LAK gives ordered InSb0.5As0.5 (space group P-4m2) (remark: doubtful: it includes the strain energy of another functional's geometry) an energy of mixing from InAs and InSb in the F-43m structure of 28.62 meV/atom.